At the HSE level, a neutral aluminum antisite on the boron site (site 2 of 2) in johachidolite (AlCaB₃O₇) (48 atoms per supercell) shows a calculated width of the largest electronic gap close to EF of 7.048 eV and a calculated gap between the highest occupied and lowest unoccupied levels of 7.048 eV.
At the r2SCAN+D3(BJ) level, a zinc atom occupying an aluminum lattice site in hexagonal AlCsF₄ (P6̄2m, hexagonal) (substitution level 1/6) shows a calculated width of the largest electronic gap close to EF of 7.361 eV and a calculated gap between the highest occupied and lowest unoccupied levels of 0.369 eV.
According to HSE, ZnPo (F-43m) has a calculated width of the largest electronic gap close to EF of 0.474 eV and a calculated gap between the highest occupied and lowest unoccupied levels of 0.474 eV.
At the HISS level, a neutral O vacancy (4-fold site) in LiSc2TaO6 (R3) (70-atom cell) shows a calculated width of the largest electronic gap close to EF of 4.301 eV and a calculated gap between the highest occupied and lowest unoccupied levels of 2.506 eV.